First-principles data

formula	symmetry	case	functional	result
Al3PtIr2	Cmmm	-	PBEsol	lowest q = 0 optical phonon frequency ν_opt (minus sign if imaginary) 88.12 cm^-1
TaCr2AlC2	P63/mmc	-	PET-OMat-S (machine-learned potential)	lowest q = 0 optical phonon frequency ν_opt (minus sign if imaginary) 48.02 cm^-1
GaPdLaSi	Cmcm	-	r2SCAN	lowest q = 0 optical phonon frequency ν_opt (minus sign if imaginary) 67.55 cm^-1
Al3AgNiPtZr3	P-6	-	MACE-MPA-0 (machine-learned potential)	lowest q = 0 optical phonon frequency ν_opt (minus sign if imaginary) 100.7 cm^-1
CaTaNO2	P4mm	-	SevenNet-l3i5 (machine-learned potential)	lowest q = 0 optical phonon frequency ν_opt (minus sign if imaginary) 82.26 cm^-1
CO2-III	Cmce	-	HSE06+D3	lowest q = 0 optical phonon frequency ν_opt (minus sign if imaginary) 58.83 cm^-1
AlAg2Ni3	C2/m	-	PBEsol	lowest q = 0 optical phonon frequency ν_opt (minus sign if imaginary) 105.6 cm^-1
CoMoV3Ti3	R-3	-	PBEsol	lowest q = 0 optical phonon frequency ν_opt (minus sign if imaginary) 126.3 cm^-1
SrBaF2	R-3m	-	LDA	lowest q = 0 optical phonon frequency ν_opt (minus sign if imaginary) 74.18 cm^-1
Li2PbF6	R3	-	PBEsol	lowest q = 0 optical phonon frequency ν_opt (minus sign if imaginary) 128.4 cm^-1; orientationally averaged electronic relative permittivity εr,∞ 2.429; zero-frequency electronic refractive index (directional average) 1.559; refractive index difference ne − no -0.060
hafnium germanate	Pmmn	-	PET-OMat-S (machine-learned potential)	lowest q = 0 optical phonon frequency ν_opt (minus sign if imaginary) -98.62 cm^-1
GaHfMg2	P4/mmm	-	HSE06	lowest q = 0 optical phonon frequency ν_opt (minus sign if imaginary) 138.0 cm^-1
Cd3Zn3S2Se4	P3m1	-	r2SCAN	lowest q = 0 optical phonon frequency ν_opt (minus sign if imaginary) 23.81 cm^-1
Al4Pt2Ir	C2/m	-	PET-OMAD-S (machine-learned potential)	lowest q = 0 optical phonon frequency ν_opt (minus sign if imaginary) 67.53 cm^-1
Bi4LiSb3O14	C2/c	-	r2SCAN	lowest q = 0 optical phonon frequency ν_opt (minus sign if imaginary) 47.43 cm^-1; orientationally averaged electronic relative permittivity εr,∞ 5.005; zero-frequency electronic refractive index (directional average) 2.237
Sn3Sc4Ge	Pmm2	-	MACE-MPA-0 (machine-learned potential)	lowest q = 0 optical phonon frequency ν_opt (minus sign if imaginary) 36.02 cm^-1
Au3KS2	R-3m	-	PBEsol	lowest q = 0 optical phonon frequency ν_opt (minus sign if imaginary) 71.84 cm^-1
Al2NiCo2IrMn2	Imma	-	SevenNet-l3i5 (machine-learned potential)	lowest q = 0 optical phonon frequency ν_opt (minus sign if imaginary) 71.60 cm^-1
AlPt2Pd2	I4/mmm	-	PET-OMat-S (machine-learned potential)	lowest q = 0 optical phonon frequency ν_opt (minus sign if imaginary) 76.70 cm^-1
C28H12F4N4O2S2	P-1	pressure: 4 GPa	rVV10	lowest q = 0 optical phonon frequency ν_opt (minus sign if imaginary) 59.44 cm^-1
YbPd5Al2	I4/mmm	-	SevenNet-0 (machine-learned potential)	lowest q = 0 optical phonon frequency ν_opt (minus sign if imaginary) 71.95 cm^-1
C3H6Cl6Si3	P-1	pressure: 2 GPa	HSE06+D3(BJ)	lowest q = 0 optical phonon frequency ν_opt (minus sign if imaginary) 55.86 cm^-1
arsenic trichloride	R-3	pressure: 4 GPa	PET-MAD-S 1.6+D3(BJ) (machine-learned potential)	lowest q = 0 optical phonon frequency ν_opt (minus sign if imaginary) 81.28 cm^-1
C12H12O4	C2/m	pressure: 4.5 GPa	HSE06+D3(BJ)	lowest q = 0 optical phonon frequency ν_opt (minus sign if imaginary) 34.07 cm^-1